According to rev-vdW-DF2, lithium interstitial embedded in the layer of an unsupported 2H-WSe₂ monolayer (remark: the same atoms are lower as another defect; not checked against measurements) has a binding energy of the free neutral atom to the sheet (positive if bound) of -1.96 eV.
According to DFT-HSE06, substrate-free 1L 2H-MoSe₂ with one Bi adatom (remark: lacks dispersion, which matters here; not checked against measurements) has a binding energy of the free neutral atom to the sheet (positive if bound) of 0.07 eV.
At the rev-vdW-DF2 level, an adatom of N on free-standing monolayer 2H-MoTe2 (remark: the same atoms are lower as another defect; not checked against measurements) shows a binding energy of the free neutral atom to the sheet (positive if bound) of 1.41 eV.